DFT results

| compound | case | functional | remark | Arrhenius activation energy for reaction from the adsorbed state (250 °C) [eV] | log10 k<sub>fwd</sub> (k<sub>fwd</sub> in s⁻¹, adsorbed reactant) at 250 °C | log10(k_−1/s⁻¹) for the reverse step at 250 °C | log10 of the reaction probability per impingement at T = 250 °C |
|---|---|---|---|---|---|---|---|
| OH-terminated amorphous SiO<sub>2</sub> (4.1 OH nm⁻²) | reaction O-H* + Ru(EtCp)2 → O-Ru(EtCp)* + EtCpH (Ru(EtCp)2 = bis(ethylcyclopentadienyl)ruthenium) at a full inhibitor layer of HCOOH (bound by HCOOH + OH* → CHO2* + H2O; 4.1 per nm²), less one molecule per cell,, A = 1.45 nm², P = 10 Pa | transition-state theory on HSE06-D3(BJ)//r²SCAN+rVV10 | not checked against measurements; from a constrained structure, not a true saddle; one patch of a glass that a learned potential made; the slab has a lower form; with estimated vibrations | 3.19 | -19.6 | 7.2 | -30.3 |